When the formation of Al(N(CH₃)₂)* and F* from Al(N(CH₃)₂)F* on the Al-terminated (101̄1) facet of Ni₂Al₃ is calculated with rev-vdW-DF2, the Al-F bond length in the transition state (breaking bond) is 3.31 Å, the imaginary frequency of the transition state (magnitude, rigid slab) is 71 1/cm, the transition-state net Bader charge of the adsorbate is -1.29 e and the ZPE(TS) − ZPE(reactant state) is -0.02 eV.

When the recoil ejection of F from the surface of monoclinic ZrO₂ (1̄11) slab, initially bare and then modified by exchanging O for 2 F (0.8 per nm²) (F atom 0.18 Å below the topmost atom, with 2 F-Zr bonds to the surface, recoil along the outward surface normal, 1.33 nm² cell, 0 K) is calculated with HSE06 on r2SCAN geometries (remark: not checked against measurements), the vertical dissociation energy for removing a neutral fluorine atom at fixed geometry is 7.01 eV.

When an O atom (neighbours Ga at 1.83 Å (which has 4 O), Ga at 1.84 Å (4 O), Ga at 1.91 Å (4 O)) in amorphous ternary oxide containing gallium and zinc in a mole ratio of 5 to 1 (defect-free quenched configuration #5, spectral broadening 1 eV, measured ZnO peak used as the energy calibration standard) is calculated with r2SCAN with a full core hole (remark: not checked against measurements; a learned potential made the glass), the absolute height of the 1st of 3 peaks in the oxygen K-edge absorption spectrum is 0.97 Mb, the O K-edge XAS peak cross-section (peak 2 of 3) is 1.31 Mb and the peak absorption cross section σ_peak at the oxygen K edge (3rd peak out of 3) is 0.43 Mb.

We ran r2SCAN on a metal with a share of the trapped electrons at interstitial H (charge -1; with two electrons trapped on metals) in amorphous ternary oxide containing indium and zinc in a mole ratio of 2 to 1 (remark: such values missed their lab check, which had only other elements; a learned potential made the glass; most sites may ionize in a larger cell; some sites aren't minima in HSE06; most sites include a lasting rearrangement of the glass; most sites are probably less stable than at charge +1) and found that its mean magnitude of the ¹¹⁵In quadrupolar coupling constant C_Q over the 7 sites coordinated by 5 O is 164 MHz.

We ran r2SCAN on an O atom (bonded to 2 In and 1 Zn; 3.44 Å from the defect) at an O vacancy with one H 3.4 Å away (charge -1; as H on metal; the missing O was bonded to 3 In and 1 Zn; the metals nearest to the vacant site are Ga at 1.6 Å, In at 1.7 Å, In at 2.4 Å, Zn at 3.0 Å and In at 3.6 Å) in amorphous In-Ga-Zn-O (In:Ga:Zn = 2:1:1) (remark: not checked against measurements; a learned potential made the glass; metals trap two of the electrons, and in HSE06 such forms are almost never as stable as charge +1; without the cell's charged background, about 0.2 eV higher per unit of positive charge; with the core hole its sign may differ) and found that its ΔEB(O 1s, initial state) with respect to the pristine-film O average is -0.12 eV and its initial-state oxygen 1s core-electron binding energy minus that of the same atom without the defect is -0.08 eV.

We ran r2SCAN+rVV10 on one adsorbed Ta atom on the bare (110) surface of InP (remark: this method missed its lab check on metal adatoms; a lower site may have been missed; the adatom is metastable, as it's lower once it enters or rearranges the surface; it lies within the top layers, so is no ordinary adatom) and found that its E_ads (vs. isolated atom, negative = bound) is -5.671 eV.

We ran rev-vdW-DF2 on an individual Fe adatom on a bare (1̄11)-oriented monoclinic HfO₂ substrate (remark: the same calculation in r2SCAN+rVV10 missed its lab check on barriers; the adatom is metastable, as it's lower once it enters or rearranges the surface; it may sink or react before it hops; functionals disagree on its spin) and found that its lowest-barrier direction's hop activation energy is 0.861 eV and its hopping diffusion barrier along the second easiest direction is 0.885 eV.

We ran r2SCAN on an O atom (bonded to 3 In and 1 Ga; 3.17 Å from the defect) at an O vacancy holding two H (charge 0; as two H on metals; the missing O was bonded to 4 In; nearest metals In at 2.1 Å, In at 2.2 Å, In at 2.4 Å, In at 2.6 Å and In at 3.8 Å) in amorphous In-Ga-Zn-O (In:Ga:Zn = 3:1:1) (remark: such values missed their lab check; a learned potential made the glass; the structure isn't a minimum in HSE06; the sign means little, as η is near 1) and found that its ¹⁷O QCC (C_Q) is -1.71 MHz and its electric field gradient asymmetry parameter is 0.99.

When (2×1)-reconstructed Ge(100) with OH/H-capped dimers (one of each per dimer, every OH on the same side of the row) after OH→Cl exchange of 3.1 per nm² (cell area 1.28 nm²) is calculated with r2SCAN+rVV10, the broken backbonds per supercell is 0.

When tetragonal TiO₂ (I4₁/amd, #141) (anatase structure, shear on the (001) plane along [010], all other stress components relaxed) is calculated with r2SCAN, the elastic strain energy per atom at a shear strain of 1.4% is 0.4 meV atom⁻¹, the elastic strain energy per atom at a shear strain of 3.5% is 2.2 meV atom⁻¹, the elastic strain energy per atom at a shear strain of 7% is 8.7 meV atom⁻¹, the elastic strain energy per atom at a shear strain of 10.5% is 18.8 meV atom⁻¹, the elastic strain energy per atom at a shear strain of 14% is 31.3 meV atom⁻¹ and the elastic strain energy per atom at a shear strain of 17.5% is 44.8 meV atom⁻¹.

When a surface Al atom (bonded to 3 N and F; 1.8 Å below the adsorbate-free surface's top heavy atom; one of 2 alike) beside intact adsorbed H2S on AlN(0001) with a 3:4 ratio of adsorbed F to top-layer Al (surface concentration Γ = 1.00 nm⁻²) is calculated with r2SCAN ΔSCF on r2SCAN+rVV10 geometries (remark: its lab check passed, but had no case like this; the slab has an unscreened polarization field; the slab's own field lowers the top's lines by roughly 0.55 eV against the substrate's; a bond of the surface opens), the Al 2p3/2 binding energy shift relative to the substrate peak is 0.90 eV and the initial-state contribution to the Al 2p3/2 core-level shift relative to the substrate peak is 0.61 eV.

When the etch step (*O)2SiF2 + F(g) → (*O)SiF3 + *O• (F• breaking the Si-O back bond, from the Si side) on α-quartz SiO₂(0001) carrying 9.7 F per nm² (cell area 1.44 nm²) is calculated with r2SCAN+rVV10 (remark: not checked against measurements), the pre-reaction adsorption energy, negative for a bound state is -0.33 eV, the product energy with respect to the separated reactants is -0.73 eV and the product energy relative to the isolated reactants, at the most favourable site found is -0.95 eV.

We ran r2SCAN on an O atom (bonded to 1 In, 1 Ga and 1 Zn; 3.08 Å from the defect) at interstitial H (charge -1; as a hydroxyl; nearest metals Zn at 2.4 Å, Zn at 2.4 Å, Zn at 2.5 Å, Zn at 2.8 Å and In at 2.9 Å) in amorphous In-Ga-Zn-O (In:Ga:Zn = 1:1:2) (remark: such values missed their lab check; a learned potential made the glass; it may ionize in a larger cell; metals trap two of the electrons, and in HSE06 such forms are almost never as stable as charge +1; includes a lasting rearrangement of the glass) and found that its ¹⁷O QCC (C_Q) is 5.01 MHz and its electric field gradient asymmetry parameter is 0.35.

We ran LAK on r2SCAN geometries on a Zn atom (bonded to 3 O; to 4 O without the defect; 1.82 Å from the defect) at an O vacancy with one H 2.4 Å away (charge -1; as H on metal; the missing O was bonded to 1 In and 3 Zn; the metals nearest to the vacant site are In at 1.7 Å, Zn at 1.8 Å, Zn at 2.0 Å, Zn at 2.3 Å and In at 3.3 Å) in amorphous ternary oxide containing indium and zinc in a mole ratio of 1 to 3 (remark: such values missed their lab check; a learned potential made the glass; it may ionize in a larger cell; metals trap two of the electrons, and in HSE06 such forms are almost never as stable as charge +1) and found that its C_Q(⁶⁷Zn) is 14.7 MHz.

We ran LAK on r2SCAN geometries on Zn₂SnO₄ (P₄₁₂₂) with Zr replacing 6.25% of the Zn atoms, i.e. 1.5×10²¹ Zr atoms per cm³ (dopants: neutral and periodic, site neighbors: 6 O, lattice: undoped r2SCAN, site symmetry: 2, SOC: off) (remark: not checked against measurements; another form is close in energy, and other methods may prefer it) and found that its penetration of the Fermi level into the conduction band of the impurity-free host with as many electrons in a uniform positive background is 1.916 eV.

When Rh on Mg's site in MgO (Fm-3m) (net spin 1 μB at charge 0 and 2 μB at charge -1) is calculated with HSE06 (remark: such energies were too low in their lab check), the vertical emission energy for radiative electron capture at charge state 0 is 0.46 eV, the vertical photoionization energy for electron emission from charge state -1 is 3.62 eV, the Eem for hole capture at q = -1 (vertical, if radiative) is 2.92 eV and the vertical hole photoionization energy of the defect in charge state 0 is 6.08 eV.